{"formula": "Ta9Au2 intermetallic", "sg": "P4/nmm", "xc": "DFT-r2SCAN", "mean atomic volume [Å^3/atom]": 17.8}
{"formula": "nickel platinum silicide Ni2PtSi6", "sg": "C2/c", "xc": "DFT-r2SCAN", "rigidity modulus [GPa]": 45, "tensile modulus [GPa]": 124}
{"formula": "hexagonal Nb5Ge3", "xc": "DFT-r2SCAN", "mean atomic volume [Å^3/atom]": 16.9}
{"formula": "Al3GeSe2", "sg": "P31m", "xc": "DFT-r2SCAN", "mean atomic volume [Å^3/atom]": 24.4}
{"formula": "strontium fluorotitanate", "sg": "P4_2/mcm", "xc": "DFT-r2SCAN", "density [g cm⁻³]": 3.70, "E_hull (compound itself excluded from the hull) [meV/atom]": -71, "atomisation energy per atom [eV/atom]": 5.38}
{"formula": "copper oxide Cu13O7", "sg": "C2/m", "xc": "r²SCAN+U+rVV10", "maximum local magnetic moment [μ_B]": 0.59, "magnetization [T]": 0.00, "E(lowest non-FM order) − E(FM) [meV per magnetic atom]": -9}
{"formula": "AlTi15O32", "sg": "Amm2", "xc": "r²SCAN+U", "remark": "the magnetic order is undecided", "net magnetic moment μ [μB per atom]": 0.02}
{"formula": "Zr12CsSi12Te7Se5I", "sg": "Amm2", "xc": "r²SCAN+rVV10", "elongation of the equilibrium crystal shape": 1, "Wulff shape flatness": 7.72, "dominant facet family's share of the equilibrium crystal shape (ECS) area [%]": 79, "mean surface energy of the equilibrium morphology [J/m2]": 0.39, "formation energy E_f of 5 nm NPs [eV/atom]": -0.951, "particle sphericity from the Wulff construction": 0.51}
{"formula": "Ti6Pd2Cu2La2Sr13O35", "sg": "Cm", "xc": "DFT-HSE06", "calculated E_g [eV]": 2.25}
{"formula": "AgZn2AlTe4", "sg": "I-4", "xc": "HSE06+D3", "calculated smallest valence-to-conduction band separation at the same k-point [eV]": 2.04, "calculated E_gap with SO coupling [eV]": 1.77, "density [g cm⁻³]": 5.68, "E_hull (compound itself excluded from the hull) [meV/atom]": 13}
{"formula": "Ti8Fe8Co15 intermetallic", "sg": "F-43m", "xc": "DFT-r2SCAN", "maximum local magnetic moment [μ_B]": 3.13, "magnetization [T]": 1.26, "Fermi-level spin polarization magnitude [%]": 37, "E(lowest non-FM order) − E(FM) [meV per magnetic atom]": 40}
{"formula": "Co5Ni3Pt7 intermetallic", "sg": "Cmmm", "xc": "DFT-r2SCAN", "mean atomic volume [Å^3/atom]": 13.1}